Simulation summary

ordered Ga<sub>0.125</sub>Al<sub>0.875</sub>N in Cm, vacant N site, site 4b at 0.15 0.25 0.17 by r²SCAN with HSE06 band edges => (0/1-) CTL above the VBM 4.59 eV, (0/1-) CTL below the CBM 0.64 eV, (1-/2-) CTL above the VBM 5.15 eV, (1-/2-) CTL below the CBM 0.08 eV